amorphous form of InGaZnO4, O atom (bonded to 2 In and 2 Zn; 2.62 Å from the defect) at an O vacancy (charge +2; the missing O was bonded to 1 In, 2 Ga and 1 Zn; nearest metals Ga at 2.2 Å, Ga at 2.2 Å, In at 2.3 Å, Zn at 2.7 Å and In at 3.3 Å) by r²SCAN (remark: such values missed their lab check; a learned potential made the glass) -> ¹⁷O NMR quadrupolar coupling parameter C_Q 1.52 MHz, EFG tensor asymmetry 0.81